DFT results

When BCl3 on Si(111) whose top Si atoms each carry one CH3 (coverage 0.87 per nm², intact) is calculated with r2SCAN+rVV10, the net QTAIM charge of the adsorbate is -0.01 e and the vacuum energy level shift on adsorption is 0.03 eV.
We ran rev-vdW-DF2 on Mo(cyclo[C(CHCH3)CHCHCHCH]) adsorbed on Mo(110) and found that its net atoms-in-molecules (AIM) charge of the adsorbate is -1.40 e, its ΔΦ upon adsorption (1 adsorbate per 1.12 nm²) is -1.05 eV and its highest unscaled harmonic adsorbate frequency ω_max is 3017 cm-1.
We ran rev-vdW-DF2 on SiF3 on Ru(0001) and found that its net atoms-in-molecules (AIM) charge of the adsorbate is -0.19 e, its ΔΦ upon adsorption (1 adsorbate per 1.02 nm²) is 0.46 eV and its highest unscaled harmonic adsorbate frequency ω_max is 866 cm-1.
When 1,3-diisopropyltriazene adsorbed on α-cristobalite SiO2(101) with 4.9 single silanols per nm² (coverage 0.61 per nm², intact) is calculated with r2SCAN+rVV10, the net QTAIM charge of the adsorbate is 0.11 e and the vacuum energy level shift on adsorption is -0.59 eV.
When CHC(O)O on Ir(111) is calculated with rev-vdW-DF2, the net atoms-in-molecules (AIM) charge of the adsorbate is -0.68 e, the ΔΦ upon adsorption (1 adsorbate per 1.03 nm²) is 0.76 eV and the highest unscaled harmonic adsorbate frequency ω_max is 2945 cm-1.
We ran rev-vdW-DF2 on Rh(CH3C(O)CHC(CH2)O)(acac)2 adsorbed on Rh(111) precovered with 15.9 Si per nm² (1.57 nm² cell, acac: acetylacetonate) and found that its net atoms-in-molecules (AIM) charge of the adsorbate is -5.32 e, its Δφ on adsorption is -1.15 eV and its highest unscaled harmonic adsorbate frequency ω_max is 3101 cm-1.
When acetic acid adsorbed on aminated monoclinic HfO2(001), with 3.8 bridging NH2 and 3.8 bridging OH per nm² (coverage 0.95 per nm², intact) is calculated with r2SCAN+rVV10 (remark: the surface is metastable, as it has a lower form; at best metastable, as a reacted form is lower in r2SCAN+rVV10; a bond of the surface opens), the net QTAIM charge of the adsorbate is -0.35 e and the vacuum energy level shift on adsorption is -0.24 eV.